{"formula": "amorphous Ga-Zn mixed oxide with a molar Ga-to-Zn ratio of 2:1", "case": "O atom (of a hydroxyl; neighbours Zn at 2.03 Å (which has 4 O), Ga at 2.04 Å (5 O), Zn at 2.15 Å (4 O); H at 0.970 Å; 0.97 Å from the defect) at interstitial H (charge -1; as a hydroxyl; nearest metals Ga at 2.4 Å, Zn at 2.4 Å, Zn at 2.5 Å, Ga at 3.0 Å and Ga at 3.4 Å)", "xc": "HSE06 ΔSCF on r2SCAN geometries", "remark": "a learned potential made the glass; metals trap two of the electrons; includes a lasting rearrangement of the glass; without the cell's charged background, about 0.2 eV higher per unit of positive charge", "O 1s BE shift vs. mean O BE of the defect-free film [eV]": 1.88}
{"formula": "bixbyite Y₂O₃", "case": "Si_Y-V_O complex, charge +1, on the Y site with 6 O at 2.25 to 2.33 Å, atom: O with 1 Si at 1.73 Å and 3 Y at 2.37 to 2.51 Å, 1.7 Å from the defect", "xc": "HSE06 ΔSCF on r2SCAN geometries", "remark": "such values missed their lab check", "change in oxygen 1s binding energy from its perfect-crystal value [eV]": 0.94}